PET-OMat-S (machine-learned potential) run on rhombohedral Al4As5B (R3m, rhombohedral) finished: C44 = 37.92 GPa, νH = 0.257, Vickers hardness (empirical model) = 6.352 GPa, longitudinal acoustic velocity (polycrystalline average) = 5.834 km/s, transverse sound velocity vt of the polycrystalline aggregate = 3.338 km/s, elastic-constant Debye temperature TD = 395.9 K
PET-MAD-S 1.6 (machine-learned potential) run on Li3H2F (P-3m1) finished: C44 = 40.18 GPa, νH = 0.134, longitudinal acoustic velocity (polycrystalline average) = 8.650 km/s, transverse sound velocity vt of the polycrystalline aggregate = 5.625 km/s, elastic-constant Debye temperature TD = 916.6 K
PET-MAD-S 1.6 (machine-learned potential) run on Y2ScInN4 (P4mm) finished: C44 = 119.7 GPa, νH = 0.213, longitudinal acoustic velocity (polycrystalline average) = 7.241 km/s, transverse sound velocity vt of the polycrystalline aggregate = 4.373 km/s, elastic-constant Debye temperature TD = 605.5 K
PET-MAD-S 1.6 (machine-learned potential) run on tetragonal CHfNNb (I4_1md, tetragonal) finished: C44 = 115.1 GPa, νH = 0.229, longitudinal acoustic velocity (polycrystalline average) = 6.371 km/s, transverse sound velocity vt of the polycrystalline aggregate = 3.777 km/s, elastic-constant Debye temperature TD = 550.8 K
PET-OMAD-S (machine-learned potential) run on tetragonal AgCuS4SiZn (I-4, tetragonal) finished: C44 = 38.06 GPa, νH = 0.344, longitudinal acoustic velocity (polycrystalline average) = 5.204 km/s, transverse sound velocity vt of the polycrystalline aggregate = 2.537 km/s, elastic-constant Debye temperature TD = 319.0 K
PET-OMAD-S (machine-learned potential) run on wurtzite GaAs (P63mc) finished: C44 = 30.46 GPa, νH = 0.262, Vickers hardness (empirical model) = 5.546 GPa, longitudinal acoustic velocity (polycrystalline average) = 4.643 km/s, transverse sound velocity vt of the polycrystalline aggregate = 2.636 km/s, elastic-constant Debye temperature TD = 308.1 K; vs expt.: GaAs (F-43m): Poisson's ratio 0.24, microindentation hardness 7.5 GPa, longitudinal speed of sound 5150 m/s, transverse speed of sound 3.35 km/s (300 K); GaAs (zincblende, F-43m): Debye temperature 355 K
optB88-vdW run on half-Heusler BiRhZr finished: C44 = 48.61 GPa, νH = 0.323, longitudinal acoustic velocity (polycrystalline average) = 4.374 km/s, transverse sound velocity vt of the polycrystalline aggregate = 2.235 km/s, elastic-constant Debye temperature TD = 265.0 K
MACE-MPA-0 (machine-learned potential) run on tetragonal Mo3Ta5 (P4/mmm, tetragonal) finished: C44 = 50.37 GPa, νH = 0.369, longitudinal acoustic velocity (polycrystalline average) = 4.906 km/s, transverse sound velocity vt of the polycrystalline aggregate = 2.232 km/s, elastic-constant Debye temperature TD = 290.4 K
PET-OMAD-S (machine-learned potential) run on rhombohedral AuInS2 (R-3m, rhombohedral) finished: C44 = 6.37 GPa, νH = 0.389
PET-OMat-S+D3(BJ) (machine-learned potential) run on rhombohedral Al5Ga2Sb7 (R3m, rhombohedral) finished: C44 = 25.05 GPa, νH = 0.270, Vickers hardness (empirical model) = 4.284 GPa, longitudinal acoustic velocity (polycrystalline average) = 4.423 km/s, transverse sound velocity vt of the polycrystalline aggregate = 2.483 km/s, elastic-constant Debye temperature TD = 267.6 K
PET-OMat-S (machine-learned potential) run on rhombohedral CoPtSi4 (R-3m, rhombohedral) finished: C44 = 46.96 GPa, νH = 0.368, longitudinal acoustic velocity (polycrystalline average) = 5.684 km/s, transverse sound velocity vt of the polycrystalline aggregate = 2.600 km/s, elastic-constant Debye temperature TD = 358.1 K
PET-OMAD-S (machine-learned potential) run on tetragonal CGa2LaMo2 (P4/mmm, tetragonal) finished: C44 = 64.67 GPa, νH = 0.286, longitudinal acoustic velocity (polycrystalline average) = 5.503 km/s, transverse sound velocity vt of the polycrystalline aggregate = 3.010 km/s, elastic-constant Debye temperature TD = 390.8 K